First-principles data

We ran r2SCAN meta-GGA on the (031) surface of FeNi2 (space group Immm) and found that its E_surf is 2.21 J m-2.